* hexagonal KSrSiO3F (No. 187), with the lattice vectors of KSrCO3F: PBEsol frequency of the lowest Γ-point optical mode (negative values denote imaginary frequencies) -98.03 cm^-1, ε∞ (isotropic average) 2.638, static refractive index n(0) averaged over directions 1.624, double refraction (ne − no) -0.095
* Ti5Si (P-62m), at 5 GPa: AM05 (remark: doubtful: it includes the strain energy of another functional's geometry) ΔH relative to R32 39.56 meV atom⁻¹
* Na2TcFCl5 (I4mm): PBEsol (remark: without LO-TO splitting) highest optical phonon frequency at Γ 562 cm^-1
* orthorhombic Ta2Ni5Pd5 (No. 47): MS2 (remark: doubtful: it includes the strain energy of another functional's geometry) E_f -0.23 eV per atom
* tetragonal MgZn4STe4 (No. 119): LDA harmonic average of the effective mass of holes over crystal directions 0.235 m0
* RhRu7 (P-6m2), at 10 GPa: r²SCAN electronic density of states near the Fermi level (within about 0.2 eV) 1.342 states/eV per atom
* hexagonal RbKNaSb (No. 186): SOGGA (remark: without LO-TO splitting) highest optical phonon frequency at Γ 151 cm^-1
* Rb3MnCl5 (I4/mcm), on the lattice of Cs3MnCl5: PBEsol highest spin magnetic moment among all atomic sites 4.231 μB
* monoclinic TaNb3As4 (No. 8), with the lattice vectors of TaNb3P4: r²SCAN calculated band gap 0.00 eV
* Sr2LaRuO6 (P4/mmm): MVS highest spin magnetic moment among all atomic sites 2.286 μB
* YHfSb (P4/nmm): r2SCAN+rVV10 electronic density of states near the Fermi level (within about 0.2 eV) 0.736 states/eV per atom
* Sn4Si2TeSe (P-6m2): SCAN (remark: doubtful: it includes the strain energy of another functional's geometry) E_f 0.13 eV per atom